DFT results

## monoclinic MgFeF4 [C2/c]
PET-OMat-S (machine-learned potential) results
bulk modulus: 81 GPa

## orthorhombic ZrPt4Hg3Au [Fmm2]
MACE-MPA-0 (machine-learned potential) results
remark: doubtful: it relaxed to a cell whose proportions differ from the given one's by over 8%
bulk modulus: 146 GPa

## rhombohedral Co4Se5S3 [R3]
SevenNet-0 (machine-learned potential) results
bulk modulus: 109 GPa

## hexagonal Sc5Bi3S [P63/mcm]
PBEsol results
bulk modulus: 79 GPa